derived from DFT (r2SCAN) predicts that Ba2 N1 Nb1 O3 in Pnma, #62 (start: r²SCAN) has a starting DFT (r2SCAN) gap for G0W0 of 3.52 eV.

DFT (r2SCAN) gives FeZrTaO6 in P42nm a starting DFT (r2SCAN) gap for G0W0 of 1.95 eV.

derived from DFT (r2SCAN) predicts that Ag2GaAlSe4 in I-4 has a starting DFT (r2SCAN) gap for G0W0 of 1.29 eV.

derived from DFT (r2SCAN) gives Ca2 Hf1 O4 in Pbam, #55 a starting DFT (r2SCAN) gap for G0W0 of 4.37 eV.

derived from DFT (r2SCAN) predicts that Cd2 Hg2 Se5 Zn1 in C2, #5 has a starting DFT (r2SCAN) gap for G0W0 of 0.45 eV.

derived from DFT (r2SCAN) gives Cd3 O2 S1 in Cc, #9 a starting DFT (r2SCAN) gap for G0W0 of 0.42 eV.

derived from DFT (r2SCAN) gives marcasite-type OsP2 in Pnnm a starting DFT (r2SCAN) gap for G0W0 of 0.93 eV.

derived from DFT (r2SCAN) predicts that Cd4 O5 Zn1 in R3m, #160 has a starting DFT (r2SCAN) gap for G0W0 of 0.15 eV.

derived from DFT (r2SCAN) gives Sc3Al5O12 in Ia-3d a starting DFT (r2SCAN) gap for G0W0 of 4.53 eV.

derived from DFT (r2SCAN) predicts that cubic CdS in F-43m, #216 has a starting DFT (r2SCAN) gap for G0W0 of 1.53 eV.

DFT (r2SCAN) gives delafossite CuFeO2 a starting DFT (r2SCAN) gap for G0W0 of 0.50 eV.

derived from DFT (r2SCAN) predicts that KY2CuS4 in Cmcm has a starting DFT (r2SCAN) gap for G0W0 of 1.19 eV.

DFT (r2SCAN) predicts that spinel CoGa2O4 (start: r²SCAN) has a starting DFT (r2SCAN) gap for G0W0 of 1.68 eV.

derived from DFT (r2SCAN) gives Ag1 Cu1 In2 S4 in I-42m, #121 a starting DFT (r2SCAN) gap for G0W0 of 0.35 eV.

derived from DFT (r2SCAN) gives Ag1 Al2 Cu1 Se4 in I-42m, #121 a starting DFT (r2SCAN) gap for G0W0 of 1.10 eV.

derived from DFT (r2SCAN) gives pyrochlore Dy2Sn2O7 (remark: 4f levels left out) a starting DFT (r2SCAN) gap for G0W0 of 3.66 eV.

derived from DFT (r2SCAN) gives Ge1 S2 Tl1 in Pnma, #62 a starting DFT (r2SCAN) gap for G0W0 of 1.75 eV.

derived from DFT (r2SCAN) predicts that alpha-Al2O3 in R-3c, #167 has a starting DFT (r2SCAN) gap for G0W0 of 7.14 eV.

derived from DFT (r2SCAN) predicts that Cd1 Cu2 Se4 Si1 in Pmn21, #31 has a starting DFT (r2SCAN) gap for G0W0 of 0.78 eV.

derived from DFT (r2SCAN) predicts that Cd2OS in I-42d has a starting DFT (r2SCAN) gap for G0W0 of 0.65 eV.

DFT (r2SCAN) predicts that Cu1 Fe1 O3 in R-3, #148 has a starting DFT (r2SCAN) gap for G0W0 of 0.43 eV.